DFT results

Br6KLiTc in P-31c, No. 163 was studied in r2SCAN+rVV10, where its volume per atom equals 30.7 Å³/atom.